Task: estimate the PBE+D3(BJ) result for In2SSe2 in P3m1.
Answer: formation energy -0.53 eV/atom

Q: What does GGA-PBEsol give for LaScB4C4 in P4/m, tetragonal?
A: The density is 4.452 g/cm³, the mean distance to the nearest neighbour is 1.754 Å, the lattice constant a is 5.342 Å, the lattice constant c is 3.595 Å and the mean distance from the Sc site to its 16 nearest neighbours is 2.698 Å.

Q: What does GGA-PBE give for GeTi2O6 in C222 (remark: doubtful)?
A: The hole mass (harmonic mean over directions) is 2.346 m_e.

Q: What does r²SCAN give for W4GaSe8 in F-43m, cubic (remark: doubtful)?
A: The density of states within about 0.4 eV of the Fermi level is 0.382 states/eV per atom.

Q: What does r2SCAN+D3(BJ) give for AlB3N4 in C2/m, monoclinic (under an applied pressure of 4 GPa)?
A: The longest distance from B to its first shell of neighbours is 1.515 Å and the change in volume is -9.326 %.

Q: What does r²SCAN give for MnFe6Pt in Cmmm, orthorhombic (under an applied pressure of 4.5 GPa)?
A: The magnetic moment is 2.51 μB/atom.

Task: estimate the GGA-PBEsol result for ordered Zr0.5Ti0.5O2 in I41/a, tetragonal (remark: doubtful).
Answer: hole mass (harmonic mean over directions) 1.666 m_e

Q: What does PW91 give for Cd3MgSn2O8 in Pm?
A: The theoretical smallest direct gap is 0.978 eV.